DFT results

## Fm-3m KF(100)/F-43m BeSe(100) interface, fit 2
r²SCAN+rVV10 with HSE06 band edges results
VBO (KF − BeSe): -5.27 eV
CBO (KF − BeSe): -0.207 eV

## Fm-3m LiBr(100)/Fm-3m MnSe(100) interface
r²SCAN+rVV10 with HSE06 band edges results
VBO (LiBr − MnSe): -2.66 eV
CBO (LiBr − MnSe): 1.28 eV

## Pm-3m KZnF<sub>3</sub>(110)/P4<sub>2</sub>/mnm MnF<sub>2</sub>(100) interface
r²SCAN+rVV10 with HSE06 band edges results
VBO (KZnF<sub>3</sub> − MnF<sub>2</sub>): -2.04 eV
CBO (KZnF<sub>3</sub> − MnF<sub>2</sub>): -0.477 eV

## P4/nmm SnO(001)/Pm-3m LaAlO<sub>3</sub>(100) interface
r²SCAN+rVV10 with HSE06 band edges results
VBO (SnO − LaAlO<sub>3</sub>): 3.21 eV
CBO (SnO − LaAlO<sub>3</sub>): -1.41 eV

## Fd-3m Si(111) on P-3m1 Pr2O3(0001), fit 2
r²SCAN+rVV10 with HSE06 band edges results
remark: 4f levels left out
VBO (Si − Pr<sub>2</sub>O<sub>3</sub>): 2.14 eV
CBO (Si − Pr<sub>2</sub>O<sub>3</sub>): -1.94 eV
experiment: the interface of Si with Pr2O3: valence band offset 1.1 eV (in size, film, XPS), conduction band offset 1.1 eV (Pr2O3's edge is the higher)

## P6<sub>3</sub>/mmc WSe<sub>2</sub>(0001)/P6<sub>3</sub>/mmc Al<sub>5</sub>C<sub>3</sub>N(0001) interface
r²SCAN+rVV10 with HSE06 band edges results
VBO (WSe<sub>2</sub> − Al<sub>5</sub>C<sub>3</sub>N): -0.443 eV
CBO (WSe<sub>2</sub> − Al<sub>5</sub>C<sub>3</sub>N): -1.33 eV

## F-43m ZnTe(110)/Fm-3m Mg<sub>2</sub>Ge(110) interface
r²SCAN+rVV10 with HSE06 band edges results
VBO (ZnTe − Mg<sub>2</sub>Ge): -0.853 eV
CBO (ZnTe − Mg<sub>2</sub>Ge): 0.759 eV

## P-3m1 MgCl<sub>2</sub>(0001)/Fm-3m Li<sub>2</sub>Te(110) interface, fit 3
r²SCAN+rVV10 with HSE06 band edges results
VBO (MgCl<sub>2</sub> − Li<sub>2</sub>Te): -3.88 eV
CBO (MgCl<sub>2</sub> − Li<sub>2</sub>Te): 0.201 eV

## Cmc2<sub>1</sub> Ge<sub>2</sub>ON<sub>2</sub>(110)/I4<sub>1</sub>/amd TiO<sub>2</sub>(112) interface
r²SCAN+rVV10 with HSE06 band edges results
VBO (Ge<sub>2</sub>ON<sub>2</sub> − TiO<sub>2</sub>): 0.466 eV
CBO (Ge<sub>2</sub>ON<sub>2</sub> − TiO<sub>2</sub>): 1.33 eV

## Fm-3m MgO(100)/I4/mmm Ba<sub>2</sub>SnO<sub>4</sub>(001) interface
r²SCAN+rVV10 with HSE06 band edges results
VBO (MgO − Ba<sub>2</sub>SnO<sub>4</sub>): 0.343 eV
CBO (MgO − Ba<sub>2</sub>SnO<sub>4</sub>): 2.61 eV

## P63mc AlN(11-20) on Pnma SrCO3(101)
r²SCAN+rVV10 with HSE06 band edges results
VBO (AlN − SrCO<sub>3</sub>): 2.11 eV
CBO (AlN − SrCO<sub>3</sub>): 1.36 eV

## P63/mmc MoTe2(0001) on P-3m1 CaMg2N2(0001)
r²SCAN+rVV10 with HSE06 band edges results
VBO (MoTe<sub>2</sub> − CaMg<sub>2</sub>N<sub>2</sub>): -0.541 eV
CBO (MoTe<sub>2</sub> − CaMg<sub>2</sub>N<sub>2</sub>): -2.64 eV